BaAl2Zn2 [I4/mmm]
functional: DFT (PBEsol)
frequency of the lowest Γ-point optical mode (negative values denote imaginary frequencies): 104.9 cm^-1
basal-plane ρ_e-ph at 300 K: 15.85 μΩ cm
c-axis ρ_e-ph at 300 K: 24.80 μΩ cm
electron-phonon coupling parameter: 0.435
electronic mean free path at T = 300 K: 8.039 nm